First-principles data

## orthorhombic Na<sub>2</sub>MnCl<sub>4</sub> (010) surface [Pbam, #55], 5.9 Å film
PBEsol results
maximum spin magnetic moment on a single atom: 4.274 μ_B

## NiSnO2Cl2 [Pmm2], sheet, 1 layer
LDA results
maximum spin magnetic moment on a single atom: 1.476 μ_B

## orthorhombic VO<sub>2</sub> [Pnma, #62]
PBEsol results
remark: doubtful: the moment doesn't fit the electron count, so bands are partly filled on this k-mesh
maximum spin magnetic moment on a single atom: 1.017 μ_B

## monoclinic TiRhCl<sub>6</sub> [C2, #5]
LDA results
maximum spin magnetic moment on a single atom: 0.392 μ_B

## α-TiCl<sub>3</sub> [R-3, #148], atomically thin sheet, 2 layers
r2SCAN+rVV10 results
maximum spin magnetic moment on a single atom: 0.895 μ_B

## monoclinic VBrCl [Cm, #8]
r2SCAN+D3(BJ) results
maximum spin magnetic moment on a single atom: 2.422 μ_B

## B2 ScRh, neutral rhodium vacancy (V<sub>Rh</sub>), 32-atom cell
r2SCAN results
maximum spin magnetic moment on a single atom: 0.059 μ_B

## FeYAsS [P4/nmm], (100) surface, 4.4 Å film
PBE results
maximum spin magnetic moment on a single atom: 1.982 μ_B
DOS near E<sub>F</sub> (about ±0.2 eV): 0.506 states/eV per atom
spin polarization near E<sub>F</sub>: -0.04 %

## tetragonal NbCoSn [I-4m2, #119], iron replacing cobalt (Fe<sub>Co</sub>), under -1.5% of biaxial strain in the (001) plane, 1 in 8
PBEsol results
maximum spin magnetic moment on a single atom: 0.600 μ_B

## half-Heusler NiMnSb (110) surface [F-43m, #216], 6.3 Å film
PBE results
maximum spin magnetic moment on a single atom: 3.830 μ_B

## monoclinic HfTiV<sub>2</sub>O<sub>8</sub> [P2, #3]
r2SCAN results
maximum spin magnetic moment on a single atom: 1.103 μ_B

## CrVO<sub>4</sub>-III
WC results
maximum spin magnetic moment on a single atom: 2.595 μ_B
experiment: ordered moment = 2.1 μB (for Cr, 4.2 K)

## monoclinic AgP<sub>2</sub>VSe<sub>6</sub> [C2, #5], atomically thin sheet, 1 layer
LDA results
maximum spin magnetic moment on a single atom: 2.273 μ_B

## orthorhombic MnCrAl<sub>2</sub>O<sub>4</sub>Cl<sub>4</sub> [Fmm2, #42]
LDA+U results
maximum spin magnetic moment on a single atom: 3.926 μ_B

## Li6VBr8 [I4/mmm]
LDA results
maximum spin magnetic moment on a single atom: 2.457 μ_B

## V<sub>2</sub>ClF<sub>2</sub>Br<sub>3</sub>, atomically thin sheet
r2SCAN results
maximum spin magnetic moment on a single atom: 1.563 μ_B